DFT results

With TASK on r2SCAN+rVV10 geometries, we obtain for WS2 (2H polytype, P63/mmc) containing 7.7×10²⁰ F atoms per cm³ on 2.08% of its S lattice sites (bulk layered crystal, periodic array of neutral dopants, at the undoped r2SCAN+rVV10 lattice, site symmetry m, no spin-orbit coupling) (remark: not checked against measurements; another form is close in energy, and other methods may prefer it) a theoretical centre of gravity of the majority-spin impurity band in the band gap above the top of the valence band of 0.31 eV, a theoretical lowest energy of the dopant-induced majority-spin band in the gap, referenced to the top of the valence band of 0.27 eV, a theoretical energy above Ev of the top of the majority-spin impurity band in the band gap of 0.33 eV, an electron occupancy of the in-gap impurity band in the majority-spin channel of 100 %, an in-gap IB weight on F (majority spin, ↑) of 6 % and a weight of the majority-spin in-gap impurity band on the neighbors of F of 62 %.